Simulation summary

Compound & Space group & Case & Functional & Remark & Result & lab value \\
\hline
protonolysis reaction YCl3 + (CH3)2NNH2 → Y(CH3N(CH3)NH)Cl2 + HCl in the gas phase & - & - & CCSD(T)//ωB97X-D3(BJ) & the same calculation in ωB97M-V missed its lab check on transition metals' reaction enthalpies & reaction enthalpy at 298 K 28.2 kJ/mol & - \\
gallium(III) antimonide & F-43m, #216 & held under 2 GPa of isotropic tension & r²SCAN & - & lattice constant a 6.221 Å & GaSb (F-43m) at ambient pressure: a = 6.09 Å (single crystal, 300 K) \\
hydroxylated monoclinic HfO2 (-111) facet with 2.3 terminal OH and 2.3 μ-OH groups per nm² & - & O atom (bonded to C) of intact adsorbed RuCpEt(CO)2, surface coverage 0.76 nm⁻² & HSE06 ΔSCF on r2SCAN+rVV10 geometries & not checked against measurements & core-level O 1s binding-energy shift (relative to O bonded to C in gaseous RuCpEt(CO)2) 0.05 eV & - \\
bare molybdenum (110) substrate & - & band of the wag of H bonded to Mo and Si (one mode per cell) at the reacting site after the step SiH3(NiPr2) → SiH3* + NiPr2*, 1.1 nm² per periodic cell & PBEsol & not checked against measurements; the product may have lower forms & infrared intensity (per cell, field normal to the surface) 0.0 km/mol & - \\
α-quartz germanium(IV) oxide & P3_121, #152 & complex formed by a substitutional Si impurity at the Ge site and a substitutional Si impurity at the Ge site, charge state 0, C1 symmetry & HSE06 at r2SCAN's lattice & - & mean distance from Si to 4 O neighbours (for the other of the defect's two Si) 1.621 Å; mean distance from Si to 4 O neighbours (for one of the defect's two Si) 1.621 Å & - \\
SiH2CH3 adsorbed on Si-terminated Mo3Si(110) precovered with 8.9 Cl per nm² & - & slab cell with a surface area of 1.35 nm² & rev-vdW-DF2 & the layer rearranges into a higher form than its reference, and a lower one may exist & net Bader charge on the adsorbate 0.22 e; work function change on adsorption -0.39 eV; highest harmonic wavenumber of the adsorbate 3097 cm-1 & - \\
orthorhombic Sb2Se3 & Pnma & interstitial O & r2SCAN+rVV10 with HSE06 band edges & a lower state may be missing & transition level above valence band (+2/0) 0.32 eV; transition level below conduction band (+2/0) 1.09 eV; transition level above valence band (0/-2) 0.45 eV; transition level below conduction band (0/-2) 0.96 eV & - \\
silicon(IV) oxide & - & O primary knock-on atom (PKA), α-quartz structure, PKA coordinated by 2 Si, 180-atom supercell, T = 0 K, recoil direction ~3° from [10-10] and 28° from the direction to a bonded neighbor, impact parameter 0.8 Å to the Si atom 1.4 Å ahead, single trajectory at a PKA energy of 35.7 eV & r2SCAN molecular dynamics & - & number of vacant O sites left 0.00; number of vacant Si sites left 0.00; number of atoms left out of place (interstitial, shifted or on another element's site) 5; number of atoms that took a like atom's site 1; final distance of the struck atom from its site 2.6 Å & - \\
TiN & Fm-3m & A step (close-packed, with a square microfacet) on the Ti-ended (111) surface, unreconstructed, one layer high, from the vicinal (112) surface with terraces 6.9 Å wide, lowest-energy edge termination in PBEsol at midway chemical potentials, whose least coordinated atom is N with 3 neighbours, with 1.3 more N atoms per period than the crystal and its terraces would have, for the N atom with 5 neighbours within 2.53 Å & PBEsol & - & outward displacement from the bulk site (normal to the vicinal surface) 0.02 Å; mean change in its bond lengths from the bulk -2.1 % & - \\
reaction SiH2I2* → SiH2I* + I* on Si-terminated IrSi(011) (axes b < a < c) precovered with 7.6 Si per nm² & - & slab cell with a surface area of 1.57 nm² & rev-vdW-DF2 & not checked against measurements; the surface itself rearranges & reaction energy (each species adsorbed separately) -1.08 eV & - \\
MoSi2(110) surface step MoF6(a) → MoF5(a) + F(a) (tetragonal phase, Mo/Si-terminated) & - & - & rev-vdW-DF2 & DFT didn't follow the whole path & Mo-F distance in the transition state (breaking bond) 2.13 Å; magnitude of the transition state's imaginary frequency (rigid slab) 35 cm-1; net Bader charge on the adsorbate in the transition state -1.35 e; zero-point correction to the forward barrier -0.01 eV & - \\
A-lanthanum sesquioxide & - & interstitial O, total spin moment of 1 μB in the -1 charge state and 0 μB in the -2 charge state & HSE06 & one charge is never the lowest (negative U); the host also self-traps holes; such energies were too low in their lab check & vertical emission energy if radiative (hole capture at charge -2) 0.41 eV; vertical photoionization energy (hole release from charge -1) 2.94 eV & - \\
sapphire (aluminum(III) oxide) & - & Ta interstitial, N↑ − N↓ equivalent to 1 μB at q = 0 and 2 μB at q = -1, higher-lying local minimum at q = 0 & DD-r2SCAN & one charge is never the lowest (negative U); the spin is unsure; from an extrapolated curve; such values missed their lab check & relaxation energy (charge -1, from the geometry of charge 0) 2.72 eV & - \\
reaction Ir(EtCp)(cod)* + O* → Ir(EtCp)* + cyclo[CH(O)CH2CH2CHCHCH2CH2CH]* on Ir(211) precovered with 7.7 O per nm² & - & 1.82 nm² cell, cod: 1,5-cyclooctadiene & harmonic transition-state theory on RPBE//rev-vdW-DF2 & the path may rise further; only an estimate, as no saddle converged; may be too fast, as any rise to the separated fragments isn't counted; further bonds break past the saddle & log10 of the forward rate constant in s⁻¹ (200 °C, per site at unit coverages) -13.6; log10 of the forward rate constant in s⁻¹ (300 °C, per site at unit coverages) -8.6; log10 of the forward rate constant in s⁻¹ (400 °C, per site at unit coverages) -5.1 & - \\
silicon (110) terminated by hydrogen on each top silicon atom, then given 1.6 more hydrogen atoms per nm² & - & recoil ejection of SiH2 from the surface, center-of-mass impulse on SiH2 along the outward normal, with its Si atom 1.30 Å below the highest atom and 2 Si-Si bonds to the substrate, cell area 1.25 nm², T = 0 K & r2SCAN molecular dynamics & this method missed its lab check on differences between elements' cohesive energies; the threshold for a recoil of one of its atoms alone could be quite different & threshold recoil energy 6.66 eV; ratio of the threshold recoil energy to the frozen-atom removal energy 1.26 & - \\
gaseous Ta(NtBu)(NEt2)2 & - & name: (tert-butylimido)bis(diethylamido)tantalum & binary-encounter-Bethe (BEB) theory on G0W0 levels//ωB97X-D3(BJ) & not checked against measurements & total electron-impact ionization cross section at 8 eV 0.367 Å²; total electron-impact ionization cross section at 10 eV 1.88 Å²; total electron-impact ionization cross section at 12 eV 3.78 Å²; total electron-impact ionization cross section at 15 eV 9.09 Å²; total electron-impact ionization cross section at 20 eV 20.2 Å²; total electron-impact ionization cross section at 30 eV 35.7 Å² & - \\
Si(001) with an overlayer of SiO2 & - & Si dangling bond (backed by two Si and one O) (charge 0; spin moment 1 μB; 1.3 Å into the Si from the interface; nearest its centre are Si at 0.0 Å, O at 1.6 Å and Si at 2.3 Å) in a stack & PBEsol on HSE06 geometries & atoms' shifts narrowly missed their lab check; one small model of the interface & initial-state Si 2p binding-energy shift caused by the defect (one atom 0.0 Å from the defect's centre) 0.13 eV; initial-state O 1s binding-energy shift caused by the defect (one atom 1.6 Å from the defect's centre) 0.09 eV; initial-state Si 2p binding-energy shift caused by the defect (mean over 2 atoms 2.3 Å from the defect's centre) 0.07 eV; initial-state Si 2p binding-energy shift caused by the defect (one atom 3.2 Å from the defect's centre) 0.03 eV; initial-state Si 2p binding-energy shift caused by the defect (mean over 2 atoms 3.7 Å from the defect's centre) 0.01 eV; initial-state Si 2p binding-energy shift caused by the defect (mean over 3 atoms 3.8 Å from the defect's centre) 0.00 eV & - \\
clean (11-20) face of GaN & - & reaction Mg(C5H5)2(g) → MgC5H5* + C5H5* (dissociative adsorption; MgC5H5 goes to the Ga atom and C5H5 to the N atom) at two top atoms that face each other across a trough (bare Ga and bare N), in-plane supercell area 1.14 nm² & r2SCAN+rVV10 & one fragment hasn't reached its own site & Mg-Ga distance in the product between the atoms that were meant to bond 2.99 Å; length of the new C-N bond in the product 1.51 Å & - \\
tantalum(III) nitride & P-6m2, #187 & brittle cleavage on a (10-10) plane containing an interstitial carbon layer, WC-type, 1/4 C per primitive surface cell (2.95 per nm²), neutral, cleavage plane between layers spaced 1.70 Å, one side N-terminated, the other Ta-terminated & r²SCAN & r2SCAN probably overstates the clean faces' magnetism & traction (at a rigid opening of 0.25 Å) 52.6 GPa; traction (at a rigid opening of 0.41 Å) 58.6 GPa; traction (at a rigid opening of 0.45 Å) 58.4 GPa; traction (at a rigid opening of 0.65 Å) 51.2 GPa; traction (at a rigid opening of 0.9 Å) 31.3 GPa; traction (at a rigid opening of 1.4 Å) 7.72 GPa & - \\
aluminium nitride & - & substitutional Re impurity at the Al site, N↑ − N↓ equivalent to 1 μB at q = -1 and 0 μB at q = -2, higher-lying local minimum at q = -1 & HISS & a lower electronic state was found; this method missed its lab check & transition level above valence band (-1/-2) 5.23 eV; transition level below conduction band (-1/-2) 1.39 eV & - \\
amorphous InZnO_x (In/Zn = 5/1) & - & O atom (bonded to 2 In and 2 Zn; 3.68 Å from the defect) at interstitial H (charge +1; as a hydroxyl; nearest metals Zn at 2.5 Å, Zn at 2.5 Å, In at 2.7 Å, In at 2.7 Å and In at 2.8 Å) & r²SCAN & such values missed their lab check; a learned potential made the glass & quadrupole coupling C_Q of ¹⁷O 1.11 MHz; field-gradient asymmetry η 0.08 & - \\
amorphous InGaZnO4 with 6.9 OH groups/nm² & - & surface Ga atom (bonded to 4 O, and to O of the adsorbate; 2.3 Å below the adsorbate-free surface's top heavy atom) beside the adsorbed product of the step O-SnMe(NMe2)2* + H2O → O-SnMe(NMe2)(OH)* + HNMe2 (earlier: SnMe(NMe2)3 binds at O-H and loses NMe2 as HNMe2), surface coverage 0.86 nm⁻² & HSE06 ΔSCF on r2SCAN+rVV10 geometries & its lab check passed, but had no case like this; one small patch, and a learned potential made the glass; the surface is metastable, as it has a lower form; its calibration, in a metal, may not carry over; the product may have lower forms & core-level Ga 2p3/2 binding energy (from the vacuum level of the adsorbate-free surface, calibrated to one measured line) 1122.40 eV & - \\
hexagonal boron nitride & - & complex formed by a B-on-N antisite and a substitutional Be impurity at the B site, at the measured lattice, charge 0, spin 1/2, about Cs symmetry, nucleus: N with 3 B at 1.49 Å and 1 Be at 1.92 Å, 3.6 Å from the atom with the most spin & r2SCAN on HSE06 geometries & - & quadrupole coupling eQVzz/h of ¹⁴N 0.16 MHz; net spin on the atom (in its Voronoi cell) 0.009 electrons & - \\
amorphous form of HfOF2 & - & reaction Hf(NMe2)* + F* + Ga(NMe2)3(g) → Hf(NMe2)2* + GaF(NMe2)2(g) at a top Hf atom (originally bonded to 6 F), 1.39 nm² slab cell & ωB97M-V//r2SCAN+rVV10 & not checked against measurements; one site of one small amorphous model & reaction energy of the ligand's uptake -0.20 eV & - \\